{"compound": "intermetallic TiGa₂", "space_group": "No. 141", "method": "r²SCAN", "enthalpy of formation [eV per atom]": -0.49}
{"compound": "intermetallic HfNi₄Al₃", "space_group": "No. 123", "system": "neutral hafnium vacancy defect (v_Hf), 32-atom cell, from the pure elements", "method": "r²SCAN", "formation energy E_f [eV]": 2.93}
{"compound": "Fe2CoPd3", "space_group": "P4/mmm", "system": "(110) surface, 3.7 Å film", "method": "HSE", "remark": "doubtful: the cells may be in different spin or electronic states, so their differences needn't come from the stated change", "vacuum work function [eV]": 4.63}
{"compound": "intermetallic TaPt₂Ni", "space_group": "No. 59", "method": "BLYP", "D(E) averaged from about 0.2 eV below to about 0.2 eV above EF [states/eV per atom]": 0.498}
{"compound": "AgIBr2", "space_group": "C2/m", "system": "Hg substituting for Ag, 1 in 8", "method": "r2SCAN+SOC", "remark": "doubtful: it includes the strain energy of another functional's geometry", "ΔE_sub [eV]": 0.40}
{"compound": "yttrium hafnium platinum silicide Y₂HfPt₃Si₄", "space_group": "No. 115", "system": "neutral platinum vacancy defect (v_Pt) (8-fold site), 30-atom cell", "method": "r2SCAN+SOC", "D(E) averaged from about 0.4 eV below to about 0.4 eV above EF [states/eV per atom]": 0.340}
{"compound": "strontium iron rhodium arsenide SrFeRhAs₂", "space_group": "No. 119", "system": "(100) face, 7.9 Å film", "method": "PBEsol+DMFT", "largest long-lived d-shell local moment in the paramagnetic state [μ_B]": 2.098, "highest instantaneous on-site magnetic moment of the d electrons [μ_B]": 2.417}
{"compound": "calcium tin nitride Ca₄Sn₂N", "system": "thin film exposing the (001) face, about 7 Å thick (on the ordered crystal's own axes), with Sr for the outermost Ca", "method": "GGA-PBEsol", "vacuum work function [eV]": 2.83}
{"compound": "SrCaAuAsO₆", "space_group": "No. 8", "method": "GGA-PBEsol", "energy of mixing ΔE_mix (reference states: Sr₂AuAsO₆ and Ca₂AuAsO₆, both in space group C2/m) [meV atom⁻¹]": 8.239}
{"compound": "intermetallic Nb₄Co₃IrPb₄", "space_group": "No. 215", "method": "GGA-PBEsol", "enthalpy of formation [eV per atom]": -0.03}
{"compound": "Zr2TaMoC4", "space_group": "P1", "method": "MS0", "D(E) averaged from about 0.4 eV below to about 0.4 eV above EF [states/eV per atom]": 0.352}
{"compound": "In₃BiS₂SeTe₃", "space_group": "No. 44", "method": "SOGGA", "remark": "doubtful: it includes the strain energy of another functional's geometry", "enthalpy of formation [eV per atom]": -0.17}
{"compound": "Cr₂Ag₂SbS₆", "space_group": "No. 12", "method": "TM", "remark": "doubtful: it includes the strain energy of another functional's geometry", "enthalpy of formation [eV per atom]": -0.43}
{"compound": "Ag2Te2O7", "space_group": "Imma", "system": "Nb substituting for Te (site 2 of 2), 1 in 8", "method": "PET-OMAD-S (machine-learned potential)", "ΔE_sub [eV]": -6.79}
{"compound": "manganese iron cobalt silicide Mn₅Fe₃Co₄Si₄", "space_group": "No. 215", "method": "PET-OMat-S (machine-learned potential)", "bulk elastic modulus [GPa]": 231}
{"compound": "intermetallic UNi₄Al", "space_group": "No. 216", "system": "neutral uranium antisite on the nickel site (U_Ni), 24-atom cell", "method": "HSE", "D(E) averaged from about 0.4 eV below to about 0.4 eV above EF [states/eV per atom]": 0.640}